Calculated properties

Compound & Space group & Case & Method & Surface energy σ [J/m2] \\
\hline
Ta3 Ti1(110) & Fm-3m & 4.7 Å film & DFT-PBE & 2.2 \\
As1 N1 Ru1(100) & Pmn2$_1$ & 4.2 Å film & MACE-MPA-0 (machine-learned potential) & 0.7 \\
bismuth oxyselenide(101) & I4/mmm & 7.4 Å film & DFT-PBEsol & 0.5 \\
Ti1 W1(010) & Cmmm & 13.7 Å film & PET-OMAD-S (machine-learned potential) & 2.4 \\